Computed values

According to DFT (r2SCAN), PbPd8 (space group I4/mmm, no. 139) has a logarithmic mean energy of the phonons that couple in r2SCAN of 10.9 meV and a product of λ and the phonons' mean square energy in r2SCAN of 48 meV².
According to DFT (r2SCAN), Hf3TiC4 (space group Pm-3m) has a logarithmic mean energy of the phonons that couple in r2SCAN of 35.9 meV and a product of λ and the phonons' mean square energy in r2SCAN of 491 meV².
According to DFT (r2SCAN), Zr2PbO2 (space group I4/mmm, no. 139) has a logarithmic mean energy of the phonons that couple in r2SCAN of 11.4 meV, a London penetration depth without defects in r2SCAN of 64 nm, a coherence length without defects in r2SCAN of 124 nm, a spread of the superconducting gap over the Fermi surface in r2SCAN of 59 % and a product of λ and the phonons' mean square energy in r2SCAN of 338 meV².
According to DFT (r2SCAN), L21 GaZrNi2 has a logarithmic mean energy of the phonons that couple in r2SCAN of 5.3 meV, a London penetration depth without defects in r2SCAN of 78 nm, a coherence length without defects in r2SCAN of 14 nm, a spread of the superconducting gap over the Fermi surface in r2SCAN of 38 % and a product of λ and the phonons' mean square energy in r2SCAN of 153 meV².
At the DFT (r2SCAN) level, Rh3Sc (space group Pm-3m, no. 221) shows a logarithmic mean energy of the phonons that couple in r2SCAN of 17.7 meV, a London penetration depth without defects in r2SCAN of 40 nm, a coherence length without defects in r2SCAN of 689 nm and a product of λ and the phonons' mean square energy in r2SCAN of 158 meV².
At the DFT (r2SCAN) level, PtNiSi2 (space group P21/m, no. 11) shows a logarithmic mean energy of the phonons that couple in r2SCAN of 19.3 meV, a London penetration depth without defects in r2SCAN of 50 nm, a coherence length without defects in r2SCAN of 967 nm and a product of λ and the phonons' mean square energy in r2SCAN of 275 meV².
At the DFT (r2SCAN) level, orthorhombic RuB2 shows a logarithmic mean energy of the phonons that couple in r2SCAN of 30.4 meV, a London penetration depth without defects in r2SCAN of 64 nm, a coherence length without defects in r2SCAN of 1028 nm, a spread of the superconducting gap over the Fermi surface in r2SCAN of 149 % and a product of λ and the phonons' mean square energy in r2SCAN of 765 meV².